Simulation summary

Cd1 Mn2 O6 Sn1 (R3, no. 146) by DFT (LDA) → magnetic moment 0.80 μB per atom
YCuSn (P63mc) by DFT-PBEsol (remark: without LO-TO splitting) → highest-frequency Γ mode without LO–TO splitting 196 cm-1